Computed values

Within AM05, MgCd2Zn5O8 (Pm, no. 6) is found to have a formation energy from the elements of -1.55 eV/atom.
BeCd2SeTe2 (Imm2, no. 44) was studied in SCAN (remark: doubtful: it includes the strain energy of another functional's geometry), where its formation energy from the elements equals -0.49 eV/atom.
Sc2SnN (P63/mmc) was studied in r2SCAN+SOC, where its formation energy from the elements equals -1.43 eV/atom.
Ni7As2Te (I4/mmm) was studied in r2SCAN, where its formation energy from the elements equals -0.11 eV/atom.
Within HSE06, La3AuGa3Ge2 (P-62m) (remark: doubtful: it includes the strain energy of another functional's geometry) is found to have a formation energy from the elements of -0.77 eV/atom.
WRuB4 (P-6m2, no. 187) was studied in OFR2 (remark: doubtful: it includes the strain energy of another functional's geometry), where its formation energy from the elements equals -0.32 eV/atom.
Within WC, In3Au (Fm-3m, no. 225) is found to have a formation energy from the elements of 0.01 eV/atom.
CaPd4In2Sn (R-3m, no. 166) was studied in r2SCAN, where its formation energy from the elements equals -0.61 eV/atom.